Task: estimate the rev-vdW-DF2 on r2SCAN+rVV10 geometries result for single C atom on free-standing h-BN (monolayer), divacancy (remark: barely checked against measurements).
Answer: deepest-site energy referenced to an adatom on the defect-free sheet -8.05 eV